silver(III) fluoride (space group P6322, #182); r²SCAN; energy to give off F2 1.33 eV per molecule; mass that the first step gives off as F2 11.5 %
Cs3MoO3 (space group R-3, #148), compare: mixture; RPBE against the same mixture; energy in RPBE above the mixture of its competing phases 169 meV per atom
Nb2CP MAX phase; GGA-PBE; volume 14 Å³/atom
Mn2CrHf2N5 (space group P21/m, #11); r2SCAN+rVV10; energy of formation -1.3 eV/atom